Simulation summary

With DFT-r2SCAN, we obtain for Sc₃NbFe₆Al₂ (P3m1) a net magnetic moment μ of 0.01 μB per atom.